First-principles data

At the LDA on r2SCAN geometries level, the antiphase boundary with (110) as its boundary plane in gallium antimonide [#216] (2% in-plane biaxial compression) (remark: not checked against measurements) shows a fault energy of 189 mJ/m². At the PBEsol on r2SCAN geometries level, the CTB on (111) in cadmium telluride [#216] (rotational twin, n-type, carrier concentration 10×10^20 cm^-3) (remark: not checked against measurements) shows a fault energy of 12.9 mJ/m². At the HSE06 on r2SCAN geometries level, the deformation-type intrinsic stacking fault (I2) on (0001) in indium(III) nitride [#186] (2% in-plane biaxial tension (strain)) (remark: not checked against measurements) shows a fault energy of 133 mJ/m². According to PBEsol on r2SCAN geometries, the (111) ESF in copper [#225] (remark: not checked against measurements) has a fault energy of 49.2 mJ/m². At the PBEsol on r2SCAN geometries level, the coherent twin boundary on (111) in BP [F-43m] (a rotation twin) (remark: not checked against measurements) shows a fault energy of -1.1 mJ/m². At the RPBE on r2SCAN geometries level, the antiphase boundary with (110) as its boundary plane in nickel monoaluminide [#221] (1/2[1-11] translation, with the structure then moved off ideal parallel to the fault plane) (remark: the same calculation in r2SCAN missed its lab check) shows a fault energy of 449 mJ/m². According to LDA on r2SCAN geometries, the (111) intrinsic stacking fault in indium(III) arsenide [#216] (2% in-plane biaxial tension (strain)) (remark: not checked against measurements) has a fault energy of 43.4 mJ/m². At the LDA on r2SCAN geometries level, the (111) intrinsic stacking fault in zinc telluride [#216] (3% out-of-plane compression, with work against the resulting constant stress counted in the energy) (remark: not checked against measurements) shows a fault energy of 35.2 mJ/m². At the r²SCAN level, the coherent twin boundary on (111) in Ru [Fm-3m] (under 2% compressive biaxial strain in the plane) (remark: not checked against measurements) shows a fault energy of -177 mJ/m². According to r2SCAN with an RPA correction, the deformation-type intrinsic stacking fault (I2) on (0001) in silicon carbide [#186] has a fault energy of -45.3 mJ/m². According to RPBE on r2SCAN geometries, the CTB on (111) in rhodium metal [#225] (3% out-of-plane compression, with work against the resulting constant stress counted in the energy) (remark: not checked against measurements) has a fault energy of 86.2 mJ/m². At the HSE06 on r2SCAN geometries level, the coherent twin boundary on (111) in BN [F-43m] (a rotation twin, under 3% compressive strain along the plane's normal, counting the work against that constant stress) (remark: not checked against measurements) shows a fault energy of 159 mJ/m². According to r²SCAN, the antiphase boundary with (110) as its boundary plane in zinc(II) selenide [#216] (translated along the interface relative to the ideal geometry) (remark: not checked against measurements) has a fault energy of 1940 mJ/m². According to LDA on r2SCAN geometries, the CTB on (111) in aluminum arsenide [#216] (rotation twin, with 10×10²⁰ mobile holes per cubic centimetre) (remark: not checked against measurements) has a fault energy of 6.4 mJ/m². At the HSE06 on r2SCAN geometries level, the I1 stacking fault on (0001) in AlN [P63mc] (under 2% tensile biaxial strain in the plane) (remark: not checked against measurements) shows a fault energy of 153 mJ/m². According to RPBE on r2SCAN geometries, the twin-like I3 (T2) stacking fault on (0001) planes in rhenium [#194] (remark: not checked against measurements) has a fault energy of 47.6 mJ/m². At the PBEsol on r2SCAN geometries level, the inversion domain boundary of the type IDB* on (11-20) in CdSe [P63mc] (after sliding sideways from the ideal structure) (remark: not checked against measurements) shows a fault energy of 110 mJ/m². At the PBEsol on r2SCAN geometries level, the CSF on the (111) plane of titanium aluminide [#123] (R = 1/6[-211]) (remark: the same calculation in r2SCAN missed its lab check) shows a fault energy of 346 mJ/m². At the r²SCAN level, the deformation-type intrinsic stacking fault (I2) on (0001) in gallium(III) nitride [#186] (using a short periodic cell) (remark: this method missed its lab check on alloys) shows a fault energy of 51.5 mJ/m². According to r²SCAN, the CTB on (112) in niobium metal [#229] (after lateral rigid-body translation from the ideal structure, 2% in-plane biaxial tensile strain) (remark: not checked against measurements) has a fault energy of 229 mJ/m². According to LDA on r2SCAN geometries, the IDB* configuration of the (10-10) inversion domain boundary in cadmium sulphide [#186] (3% tensile strain normal to the plane, including the work done against the constant normal stress) (remark: not checked against measurements) has a fault energy of 97.6 mJ/m². At the LDA on r2SCAN geometries level, the (111) nanotwin three interplanar spacings thick in metallic lead [#225] (two-interface total) (remark: not checked against measurements) shows a fault energy of 41.2 mJ/m². At the HSE06 on r2SCAN geometries level, the I1 stacking fault on (0001) in ZnO [P63mc] (with 10×10²⁰ free electrons per cm³) (remark: not checked against measurements; the cell has little or no gap) shows a fault energy of 36.7 mJ/m². At the PBEsol on r2SCAN geometries level, the coherent (111) twin boundary with cations at the boundary plane in magnesia [#225] (remark: not checked against measurements) shows a fault energy of 1004 mJ/m². According to r²SCAN, the antiphase boundary with (110) as its boundary plane in CuZn [#221] (R = 1/2[1-11]) (remark: this method missed its lab check) has a fault energy of 104 mJ/m². According to RPBE on r2SCAN geometries, the (111) nanotwin three interplanar spacings thick in gold [#225] (two-interface total) (remark: not checked against measurements) has a fault energy of 25.3 mJ/m². At the HSE06 on r2SCAN geometries level, the CTB on (111) in zinc sulphide [#216] (rotational twin, 2% biaxial compressive strain in-plane) (remark: not checked against measurements) shows a fault energy of 0.7 mJ/m². At the LDA on r2SCAN geometries level, the I_1 stacking fault on (0001) in osmium [#194] (3% tensile strain normal to the plane, including the work done against the constant normal stress) (remark: not checked against measurements) shows a fault energy of 327 mJ/m². According to PBEsol on r2SCAN geometries, the (111) planar fault of intrinsic type in a random face-centered cubic Ag0.917Cu0.083 alloy (in the absence of segregation) (remark: the same calculation in r2SCAN missed its lab check) has a fault energy of 22.2 mJ/m². According to LDA on r2SCAN geometries, the intrinsic superlattice stacking fault (S-ISF) on (111) in Ni3Ga [#221] (R = 1/3[-1-12]) (remark: the same calculation in r2SCAN missed its lab check) has a fault energy of -39.6 mJ/m². According to LDA on r2SCAN geometries, the CTB on (112) in tantalum metal [#229] (with lateral offset from the ideal structure, compressive in-plane strain of 2% along both axes) (remark: not checked against measurements) has a fault energy of 285 mJ/m². At the r²SCAN level, the extrinsic stacking fault on (0001) in GaP [P63mc] (remark: not checked against measurements) shows a fault energy of -76.4 mJ/m² and a fault energy before relaxation of -73.5 mJ/m².